r2SCAN+U predicts that CeCu3Ru4O12 [Im-3, No. 204] has a largest atomic magnetic moment of 0.80 μ_B, a μ_0M_s of 0.17 T and a magnitude of the spin polarisation of the Fermi-level density of states of 100 %.
r²SCAN gives Ba3Fe2O8 [C2, No. 5] (remark: the magnetic order is undecided) a largest atomic magnetic moment of 2.06 μ_B, a μ_0M_s of 0.00 T and an energy gain of the FM state over the most stable alternative spin configuration of 0.0 meV per magnetic atom.